rev-vdW-DF2 run on Ir(acac)3 adsorbed on Ir(100), acac: acetylacetonate finished: shortest C–Ir bond length between adsorbate and surface = 2.10 Å, shortest O–Ir bond length between adsorbate and surface = 2.19 Å, maximum C-C bond length within the adsorbate = 1.52 Å, longest iridium-oxygen bond length in the adsorbate = 2.02 Å, longest carbon-oxygen bond length in the adsorbate = 1.42 Å